WVN2 (P-3m1)
functional: SevenNet-0 (machine-learned potential)
ΔE_f: -0.72 eV atom⁻¹

tetragonal Li4PbSe2I2 (#123)
functional: PBE
ΔE_f: -1.03 eV atom⁻¹

triclinic Hg4S2SeTe (#1), P1 ordered phase, 58% dissimilar pairs
functional: PBEsol
ΔE_f: -0.16 eV atom⁻¹

orthorhombic Sr2ZrHfO6 (#38), input structure: Amm2 (No. 38)
functional: PBEsol
ΔE_f: -3.40 eV atom⁻¹

orthorhombic TiSiO4 (#69)
functional: PBE
ΔE_f: -2.90 eV atom⁻¹

tetragonal Y2Ni2O3S3 (#115)
functional: PW91
remark: doubtful: it includes the strain energy of another functional's geometry
ΔE_f: -1.49 eV atom⁻¹

cubic MnAl (#221)
functional: PET-OMat-S (machine-learned potential)
remark: not the ground state
ΔE_f: -0.27 eV atom⁻¹
experiment: MnAl (phase not stated): formation enthalpy -43.4 kJ/mol

Dion–Jacobson CsCa2Nb3O10 (#123)
functional: PBE
ΔE_f: -2.77 eV atom⁻¹

tetragonal Ba2PbTiO6 (#99)
functional: r²SCAN
ΔE_f: -2.66 eV atom⁻¹

trigonal In5AlP2Sb4 (#156)
functional: PET-OMAD-S (machine-learned potential)
ΔE_f: -0.09 eV atom⁻¹

Ca2HfZrO6 (P4/mmm)
functional: LDA
ΔE_f: -3.57 eV atom⁻¹

tetragonal HfZr3S8 (#121)
functional: SevenNet-l3i5 (machine-learned potential)
ΔE_f: -1.33 eV atom⁻¹

orthorhombic Mg2Cd2SeTe3 (#38)
functional: PBE
ΔE_f: -0.72 eV atom⁻¹

Cd8S3Se5 (P2/m)
functional: PBE
remark: doubtful: it includes the strain energy of another functional's geometry
ΔE_f: -0.46 eV atom⁻¹

cubic Ca2HfSnO6 (#225)
functional: SevenNet-0 (machine-learned potential)
ΔE_f: -2.72 eV atom⁻¹

monoclinic LaScTa2O8 (#5)
functional: PBE
ΔE_f: -3.16 eV atom⁻¹

tetragonal PbSnO2 (#129)
functional: LDA
remark: doubtful: it includes the strain energy of another functional's geometry
ΔE_f: -1.37 eV atom⁻¹

monoclinic ScGaAl2O6 (#8)
functional: r²SCAN
remark: doubtful: it includes the strain energy of another functional's geometry
ΔE_f: -3.01 eV atom⁻¹

LaOI (P4/nmm)
functional: PBE
remark: doubtful: it includes the strain energy of another functional's geometry
ΔE_f: -2.85 eV atom⁻¹

tetragonal Cs3RbV2F12 (#115)
functional: PBE+U
ΔE_f: -3.19 eV atom⁻¹

monoclinic SnSi2CO8 (#5)
functional: rSCAN
remark: doubtful: it includes the strain energy of another functional's geometry
ΔE_f: -2.03 eV atom⁻¹

hexagonal ZrWGe2 (#187)
functional: LDA
ΔE_f: -0.04 eV atom⁻¹

monoclinic Sc5InN6 (#10)
functional: optB88-vdW
remark: doubtful: it includes the strain energy of another functional's geometry
ΔE_f: -1.84 eV atom⁻¹

CoPtNi2 (P2/m)
functional: SevenNet-0 (machine-learned potential)
ΔE_f: -0.04 eV atom⁻¹

orthorhombic CeNi4Al (#65)
functional: PBE
ΔE_f: -0.50 eV atom⁻¹

InGa3Se4 (P3m1)
functional: optB86b-vdW
remark: doubtful: it includes the strain energy of another functional's geometry
ΔE_f: -0.53 eV atom⁻¹

cubic Sr2LuIn (#225)
functional: revPBE
remark: doubtful: it includes the strain energy of another functional's geometry
ΔE_f: 0.03 eV atom⁻¹

orthorhombic Cd2SnMgO4 (#25)
functional: MACE-MPA-0+D3(BJ) (machine-learned potential)
ΔE_f: -1.59 eV atom⁻¹

trigonal GaAl2Sb3 (#156)
functional: revPBE+D3(BJ)
remark: doubtful: it includes the strain energy of another functional's geometry
ΔE_f: -0.02 eV atom⁻¹

Co2NiAg (Pmm2)
functional: LDA
remark: doubtful: it includes the strain energy of another functional's geometry
ΔE_f: 0.33 eV atom⁻¹

monoclinic YInAl2O6 (#8)
functional: PBE
remark: doubtful: it includes the strain energy of another functional's geometry
ΔE_f: -2.71 eV atom⁻¹

orthorhombic ZrTi3O8 (#21)
functional: LDA
remark: doubtful: it includes the strain energy of another functional's geometry
ΔE_f: -3.47 eV atom⁻¹